Task: estimate the r2SCAN meta-GGA result for InGaS2 in C2/m.
Answer: net magnetic moment 0.00 μB per atom

Q: What does r2SCAN meta-GGA give for YbNiIn4 in Cmcm?
A: The net magnetic moment is 0.00 μB per atom.